1. Fe₃NiC [Pm-3m, No. 221]: DFT-PBEsol (remark: doubtful) net moment 1.23 μB/atom
2. CdMnTe₂ [P3m1, No. 156]: PET-OMat-S (machine-learned potential) (remark: not the ground state) shear modulus (Hill average) 12.03 GPa, Young's modulus (Hill average) 32.48 GPa, elastic constant C11 54.39 GPa, elastic constant C12 31.19 GPa, elastic constant C13 23.29 GPa, elastic constant C33 60.55 GPa
3. ScSbTe₃, nanosheet: DFT-PBEsol hole mass (harmonic mean over directions) 0.475 m_e
4. alpha-LiAlO₂ [R-3m, No. 166], +0.8% uniaxial strain along [1-100]: HSE06@PBE calculated band gap 7.85 eV